Simulation summary

SiH3SiH2 adsorbed on Br-precovered (7.4 nm⁻²) Si-terminated Mo3Si(110), in-plane cell area 1.35 nm²
functional: optB88-vdW//rev-vdW-DF2
remark: the same calculation in rev-vdW-DF2 missed its lab check on clean surfaces; the layer rearranges into a higher form than its reference, and a lower one may exist; an adsorbed state may be short-lived; an adsorbate has partly split
change in adsorption energy from the clean surface (positive if weaker): 1.86 eV

amorphous multicomponent oxide with In, Ga and Zn cations in a mole ratio of 2:1:1, O atom (bonded to 3 In and 1 Zn; 3.27 Å from the defect) at an O vacancy with one H 2.9 Å away (charge -1; as H on metal; the missing O was bonded to 2 In, 1 Ga and 1 Zn; the metals nearest to the vacant site are Ga at 1.6 Å, In at 1.9 Å, Zn at 2.3 Å, In at 2.3 Å and Zn at 3.0 Å)
functional: HSE06 on r2SCAN geometries
remark: such values missed their lab check; a learned potential made the glass; it may ionize in a larger cell; metals trap two of the electrons, and in HSE06 such forms are almost never as stable as charge +1
quadrupole coupling C_Q of ¹⁷O: 1.22 MHz

aluminum nitride, germanium substitutional on aluminum paired with an interstitial hydrogen atom (Ge_{Al}–H_{i}), charge -1, spin 1/2, about Cs symmetry, nucleus: N with 3 Al at 1.85 to 1.87 Å and 1 Ge at 2.10 Å, 2.1 Å from the atom with the most spin
functional: HSE06 hybrid DFT
remark: this charge is never the stable one
net p spin on the atom (in its PAW sphere): 0.083 electrons

hydroxylated α-cristobalite SiO2(101) (single silanols, 4.9 OH/nm²), band of the O-H stretch of weakly hydrogen-bonded OH bonded to Si and Zn (one mode per cell) at the reacting site after the step Zn-O-H* + Hf(NMe2)4 → Zn-O-Hf(NMe2)3* + HNMe2 (earlier: ZnMe2 binds at O-H and loses Me as CH4, then H2O replaces the grafted group's Me with OH, releasing CH4), in-plane cell area of 1.6 nm²
functional: rev-vdW-DF2
remark: the product may have lower forms
mean length of the stretching bonds: 0.985 Å